Simulation summary

DFT-PBE predicts that WSi (space group Cmmm, orthorhombic) has a volume of 15 A^3/atom.